formula  symmetry  method  alloy formation enthalpy from the P-43m parent compounds AlGa3P4 and AlGa3As4 [meV per atom]
rhombohedral AlGa3AsP3  R3m  GFN1-xTB (tight binding)  -17.67